[SevenNet-0 (machine-learned potential)] NaZr2Cl6 [No. 162] (remark: without LO-TO splitting): maximum zone-center phonon frequency (no LO-TO splitting) = 254 cm⁻¹
[DFT-r2SCAN] Au3Cu2 [R-3m]: electronic DOS in a window of about ±0.2 eV centered on the Fermi energy = 0.280 states/eV per atom
[r2SCAN+D3(BJ)] TiSnTaSe6 [P3m1]: electronic DOS in a window of about ±0.2 eV centered on the Fermi energy = 0.324 states/eV per atom
[DFT (LDA)] SbGaN2 [No. 156], at 3 GPa: calculated band gap Eg = 0.0 eV
[DFT-PBEsol] CuInSn [C2/m], on the lattice of AuInSn: average distance from each atom to its closest neighbor = 2.730 Å, average distance from the Cu site to its 7 nearest neighbors = 2.763 Å
[DFT-r2SCAN] FePt2Pd6 [No. 12], +3% shear strain between [001] and [010]: calculated band gap Eg = 0.0 eV
[DFT-PBEsol] ScBiFe2O6 [R3], no spin: calculated band gap Eg = 0.0 eV
[PET-OMAD-S (machine-learned potential)] ordered InP0.25As0.25Sb0.5 [No. 5]: energy relative to the I-42m ordering = -14.71 meV per atom
[MACE-MPA-0+D3(BJ) (machine-learned potential)] wolframite-type GaTaO4 [P2/c], +1% biaxial strain in the (001) plane: energy relative to the unstrained structure = 2.236 meV per atom, half-trace of the in-plane stress tensor (compression negative) = 3.247 GPa
[r2SCANh] ordered In0.125Ga0.375Al0.5As [No. 5]: calculated band gap Eg = 1.7 eV
[DFT-PBEsol] NbRuCoTi [No. 216] (remark: not the ground state): lowest optical phonon frequency at Γ (imaginary shown as negative) = 173.5 cm⁻¹
[DFT-HSE06] CsNaBi2Ti4O12 [Amm2], -1% biaxial strain in the (001) plane: lattice parameter a = 7.536 Å, unit-cell parameter b = 7.463 Å, lattice constant c = 9.969 Å, D_calc = 5.671 g cm⁻³, average distance from each atom to its closest neighbor = 1.956 Å, shortest Na–neighbor distance in the first coordination shell = 2.450 Å
[DFT-r2SCAN] ordered ZnTe0.4S0.2Se0.4 [No. 1], P1 order with 50% unlike pairs: energy relative to the P1 ordering with 67% unlike pairs = 1.483 meV per atom
[DFT-HSE06] RbIBr2 [R-3m], +2.4% uniaxial strain along [0001], other dimensions held: average distance from each atom to its closest neighbor = 2.923 Å, shortest I–neighbor distance in the first coordination shell = 2.712 Å, maximum distance from I to its first-shell neighbors = 2.712 Å
[optB88-vdW] Mo5Ru2 [No. 12] (remark: doubtful: it includes the strain energy of another functional's geometry): formation energy per atom = 0.2 eV per atom
[DFT-r2SCAN] elpasolite Cs2NaYbCl6, +2.4% biaxial strain in the (001) plane, other dimensions held (remark: 4f levels left out): energy relative to the unstrained structure = 4.645 meV per atom, half-trace of the in-plane stress tensor (compression negative) = 1.129 GPa
[DFT-HSE06] C12H28NiP2Se4 [No. 14] (remark: doubtful): electron effective mass = 2.26 m_e
[DFT-HSE06] Sc6Ru4FeCo [No. 123], +2% uniaxial strain along [100]: electronic DOS in a window of about ±0.4 eV centered on the Fermi energy = 0.424 states/eV per atom, DOS spin polarization near EF = -14.42 %, maximum local spin moment = 3.084 μB
[DFT-PBEsol] Al6Te2S [No. 12]: calculated band gap Eg = 0.0 eV
[optB88-vdW] ZrMn2Zn3 [P4/mmm]: total magnetic moment per atom = 0.0 μB/atom
[DFT-HSE06] MgSc5Ni3Au3 [No. 44], on the lattice of MgSc5Cu3Ni3: calculated band gap Eg = 0.0 eV
[LAK] ZrIr2Pt [No. 123]: formation energy per atom = -0.9 eV per atom
[PET-MAD-S 1.6 (machine-learned potential)] Na2BaBe2F8 [No. 166]: bulk modulus B = 51 GPa
[DFT-PBEsol] ScZr2Cu3Al3 [No. 38]: formation energy per atom = -0.5 eV per atom